With DFT-r2SCAN, we obtain for a Ga atom (with a share of the trapped electrons; neighbours O at 1.88 and 1.88 Å; nearest metal Zn at 2.49 Å; 1.68 Å from the defect) at an O vacancy (charge 0; the missing O was bonded to 1 In, 1 Ga and 2 Zn; nearest metals Ga at 1.7 Å, Zn at 1.7 Å, In at 2.6 Å, Zn at 2.8 Å and Ga at 3.7 Å) in amorphous phase of InGaZnO4 (3 K/ps quench) (remark: such values missed their lab check; a learned potential made the glass) a ⁷¹Ga quadrupolar coupling constant C_Q of 48.5 MHz and an asymmetry ηQ of the quadrupole coupling tensor of 0.65.